Computed values

[DFT-PBEsol] MgAgP(110) slab (F-43m), 6.4 Å thick film (remark: doubtful): work function = 4.19 eV